DFT results

compound & symmetry & system & functional & cell volume per atom [Å^3/atom] \\
\hline
cubic TaRuCoGa & F-43m & (111) biaxial strain, ε = -1% & r2SCAN & 13.7 \\